Crystal	Case	Theory	Remark	Result
amorphous In-Ga-Zn-O (In:Ga:Zn = 10:1:1)	O atom (bonded to 2 In, 1 Ga and 1 Zn at 1.83 to 2.33 Å), defect-free, quenched sample 2	r²SCAN with semicore states	such values missed their lab check; a learned potential made the glass	¹⁷O QCC (C_Q) 3.44 MHz
free pair of neutral tungsten and iridium atoms	lowest electronic state found, relative to the separate atoms	scalar-relativistic Hartree-Fock	not checked against measurements	interaction potential at an internuclear distance of 1 Å 289.2 eV